Calculated properties

According to rev-vdW-DF2//r2SCAN+rVV10, Si2H6 adsorbed on amorphous SiO2 with 4.1 OH per nm² (coverage 0.69 per nm², intact) (remark: the same calculation in r2SCAN+rVV10 missed its lab check; one small patch, and a learned potential made the glass; the surface is metastable, as it has a lower form) has an energy of adsorption, negative when adsorption is favorable of -0.51 eV.